Calculated properties

According to DFT (r2SCAN), AuBrRb2 (R-3m) has an electron effective mass of 0.41 m_0. According to TM, AgAuCl4Zn (I-4) (remark: doubtful: it relaxed to a cell whose proportions differ from the given one's by over 8%) has an electron effective mass of 0.33 m_0. At the mBJ level, Al3AsSb2 (Pmm2) shows an electron effective mass of 0.23 m_0. According to PBEsol+D3(BJ), Cd4SSe5Zn2 (P3m1) has an electron effective mass of 0.08 m_0. According to rVV10, ZrSn2S2Se4 (P3m1) (remark: doubtful: the gap is so narrow that the bands may be inverted) has an electron effective mass of 0.48 m_0. According to DFT (LDA), Ca3AsBrCl2 (P4/mmm) has an electron effective mass of 0.39 m_0. According to DFT (PBEsol), CdPb4S2Se3 (Imm2) has an electron effective mass of 0.67 m_0. At the DFT (PBEsol) level, Al3AsGaSb3 (Pm) (remark: doubtful: the gap is so narrow that the bands may be inverted) shows an electron effective mass of 0.05 m_0. At the DFT (PBEsol) level, Br6SnZr (R-3) shows an electron effective mass of 0.51 m_0. At the DFT (PBEsol) level, NaGaGeSe3S (P1) shows an electron effective mass of 0.33 m_0. At the SG4 level, B2C2Sr (I4/mcm) (remark: doubtful: the gap is so narrow that the bands may be inverted) shows an electron effective mass of 0.81 m_0. According to rVV10, Mg4N6PTa (Cm) (remark: doubtful) has an electron effective mass of 0.93 m_0. At the vdW-DF-cx level, CdGeS4Zn (I-4) shows an electron effective mass of 0.20 m_0. According to rev-vdW-DF2, Al2GaN6Sc3 (P3m1) has an electron effective mass of 0.28 m_0. According to N12-SX, Hg2Se3TeZn2 (P3m1) has an electron effective mass of 0.06 m_0. At the hybrid DFT (HSE06) level, CaMgTe5Zn3 (Imm2) shows an electron effective mass of 0.16 m_0. According to DFT (PBEsol), GePt2SnZr2 (R3m) has an electron effective mass of 0.95 m_0. According to DFT (r2SCAN), Hg2MgS3 (Cc) has an electron effective mass of 0.14 m_0. According to TASK, Al3As8GaIn4 (P-4m2) has an electron effective mass of 0.11 m_0. According to DFT (r2SCAN), Cs5HBrF3 (Cm) has an electron effective mass of 0.91 m_0. At the TASK level, Al2GaN4Sc (Cm) shows an electron effective mass of 0.32 m_0. At the DFT (r2SCAN) level, CdHg2Zn2S5 (R3m) shows an electron effective mass of 0.11 m_0. According to DFT (PBEsol), BrFr2I4P (I4mm) has an electron effective mass of 0.53 m_0. At the DFT (PBEsol) level, GaN5Sc4 (I4/m) (remark: doubtful) shows an electron effective mass of 0.34 m_0.